Calculated properties

We ran r2SCAN+U on LiNiPtO4 (Imma, orthorhombic) and found that its n(Ni 3d) per atom summed over filled states is 8.1, its occupied Ni 3d band centre relative to the VBM is -3.61 eV, its n(Pt 5d) per atom summed over filled states is 7.6, its occupied Pt 5d band centre relative to the VBM is -3.83 eV, its n(O 2p) per atom summed over filled states is 5.0 and its occupied O 2p band centre relative to the VBM is -3.86 eV.